{"compound": "Nb at the Cu(111)/TiN(111) coincidence interface with N-terminated TiN", "system": "most stable site, solute coverage 1 atom per 0.66 nm², 4:3 coincidence cell, 30° rotation, TiN strained -2.4% and -2.4%", "method": "DFT-r2SCAN", "remark": "an idealized interface, with no sites tried inside the TiN; the two sides sheared, so it depends on the coverage", "shortest Nb-N distance from the solute [Å]": 2.01, "shortest Nb-Cu distance from the solute [Å]": 2.57, "Bader charge of the Nb solute [e]": 1.78, "Hirshfeld magnetic moment of the Nb solute [μB]": 0.00, "Voronoi volume of the Nb solute [Å³]": 11.1}